Calculated properties

[PBEsol] zirconium molybdenum nitride (ZrMoN2) (P-6m2, #187), (11-20) slab, 6.0-Å-thick slab: ⟨dNN⟩ = 2.063 Å, distance between the top and bottom atomic planes of the slab = 4.599 Å, min. internuclear distance = 1.988 Å
[PBE] B1 CaO(001) surface, 9.7-Å-thick slab: ⟨dNN⟩ = 2.368 Å, distance between the top and bottom atomic planes of the slab = 7.193 Å, min. internuclear distance = 2.366 Å
[PBEsol] Ge2 Sb2 Te5(010) surface (Cm, #8), 12.0-Å-thick slab: ⟨dNN⟩ = 2.781 Å, distance between the top and bottom atomic planes of the slab = 9.714 Å, min. internuclear distance = 2.724 Å
[PBE] beta-Ge3N4(0001) surface, 6.2-Å-thick slab: ⟨dNN⟩ = 1.811 Å, distance between the top and bottom atomic planes of the slab = 5.330 Å, min. internuclear distance = 1.761 Å
[PBEsol] Br6 Rb2 Sb1(111) surface (Fm-3m, #225), 12.3-Å-thick slab: ⟨dNN⟩ = 2.888 Å, distance between the top and bottom atomic planes of the slab = 9.160 Å, min. internuclear distance = 2.675 Å
[PBE] niobium vanadium oxide (NbVO5) (Pmn21, #31), (100) slab, 5.6-Å-thick slab: ⟨dNN⟩ = 1.738 Å, distance between the top and bottom atomic planes of the slab = 5.550 Å, min. internuclear distance = 1.594 Å
[rev-vdW-DF2] orthorhombic TlI, two-dimensional structure, 4 layers thick: ⟨dNN⟩ = 3.319 Å, height difference Δz between the highest and lowest atoms = 23.00 Å, average layer spacing d_avg = 6.467 Å
[PBE] ordered Hf0.2Ti0.8N(001) surface (I4/m, #87), 6.5-Å-thick slab: ⟨dNN⟩ = 2.071 Å, distance between the top and bottom atomic planes of the slab = 4.489 Å, min. internuclear distance = 2.005 Å
[PBEsol] PdSn intermetallic (Pnma, #62), (001) slab, 12.6-Å-thick slab: ⟨dNN⟩ = 2.657 Å, distance between the top and bottom atomic planes of the slab = 11.23 Å, min. internuclear distance = 2.639 Å
[PBEsol] RuIrSi2, (110) film, about 15 Å thick, with Pd for the outermost Ru: ⟨dNN⟩ = 2.476 Å, height difference Δz between the highest and lowest atoms = 12.81 Å, shortest interatomic distance between a substituted site and the remainder of the film = 2.485 Å
[r²SCAN] lead tin sulfide (PbSnS2) (Amm2, #38), (010) slab, 8.1-Å-thick slab: ⟨dNN⟩ = 2.623 Å, distance between the top and bottom atomic planes of the slab = 6.617 Å, min. internuclear distance = 2.488 Å
[PBEsol] O4 Si1 Zr1, (001)-oriented film, approx. thickness 13 Å, Se instead of the outermost O: ⟨dNN⟩ = 1.817 Å, height difference Δz between the highest and lowest atoms = 13.98 Å, shortest interatomic distance between a substituted site and the remainder of the film = 2.259 Å